With HSE06, we obtain for BaMg$_2$Sb$_2$ (#164) a calculated E$_{gap}$ of 1.37 eV.
With r²SCAN+rVV10, we obtain for D019 Ti$_3$In (#194) a calculated E$_{gap}$ of 0.00 eV.